MoSeTe, sheet, +1.5% uniaxial strain along a shortest lattice vector by PBE -> lowest zone-centre optic mode frequency (negative when imaginary) 132.6 cm-1